Simulation summary

rev-vdW-DF2 run on the reaction Ni(Me-amd)2* → Ni(CH3NC(CH3)NCH2)(Me-amd)* + H* on Ni/Si-terminated NiSi(111) precovered with 3.9 I per nm², 1.54 nm² cell, Me-amd: N,N'-dimethylacetamidinate (remark: this method missed its lab check on clean surfaces' barriers; the barrier may be far too high, as the path may not begin at the reactant's lowest pose; the layer rearranges into a higher form than its reference, and a lower one may exist) finished: energy of the transition state relative to the gas-phase reactant = -2.35 eV, energy of the transition state less that on the clean surface, both relative to the gas = 1.12 eV